r2SCAN gives Ni2MnS3 (P63/mmc) a highest magnetic moment on any atom of 4.21 μB, a magnetic polarization J of 0.00 T and an energy of the lowest non-ferromagnetic order relative to the ferromagnetic state of -124 meV per magnetic atom.
r2SCAN+U gives MgV3O7 (Cm) a bulk modulus K of 88 GPa.
HSEsol predicts that Ga4SiTe4 (I-4) has a mean atomic volume of 28.0 A^3/atom.
HSE06 predicts that CdInGaSnO6 (R3) has a theoretical minimum direct energy gap of 2.91 eV, a volumetric mass density of 7.28 g/cm³ and an energy above the convex hull of competing phases of 68 meV per atom.
r2SCAN+U gives YTi2O5 (Pmn21) a highest magnetic moment on any atom of 0.59 μB and a magnetic polarization J of 0.00 T.
r2SCAN+rVV10 gives SnBi2Sb2 (P3m1) a plasma energy along the a direction of 3.25 eV, a plasma frequency for light polarized along b of 3.25 eV, a Drude plasma frequency for E ∥ c of 2.98 eV and a maximum plasma frequency over all directions of 3.25 eV.
HSE06, with r2SCAN's spin-orbit correction gives LiAgCl2 (R-3m) (wavelength: 193, thickness: 2000, diameter: 80, bias: 5, gap: HSE06, bands: semilocal) a theoretical photodiode Eg of 4.08 eV.
r2SCAN+U+rVV10 gives NaTi2BrCl8 (C2/c) a total magnetic moment per atom of 0.00 μB per atom.
r2SCAN predicts that La2MgC4 (P4/mbm) has a formation energy per atom of -0.17 eV/atom.
r2SCAN gives the chromium diboride(10-12) surface (P63/mmc) a surface energy per unit area of 2.66 J/m².
HSE06+D3 predicts that GaSbTe (R-3m) has a total magnetic moment per atom of 0.00 μB per atom.
r2SCAN+U predicts that BiRuO4 (P21/c) has a mean atomic volume of 12.7 A^3/atom.